Li3Ni2Si2 (R-3m, #166) by r2SCAN → density 3.92 g/cm3, energy above the convex hull of competing phases -29 meV/atom, energy of cohesion 3.77 eV/atom, electronic DOS g(EF) 0.31 per eV per atom
alpha-Al2O3 (R-3c) by r2SCAN → density 3.99 g/cm3, energy above the convex hull of competing phases -314 meV/atom, energy of cohesion 6.45 eV/atom [experiment: density 3.98 g/cm³ (sapphire, 293 K), cohesive energy 6.38 eV per atom (rhombohedral, atomization enthalpy at 298 K, thermochemical cycle)]